CaBi3S6 (#11) by r²SCAN+rVV10 -> bulk modulus 44 GPa
alpha-MnS (Fm-3m) by r²SCAN -> bulk modulus 84 GPa [observed: bulk modulus 81 GPa (alabandite, XRD under pressure)]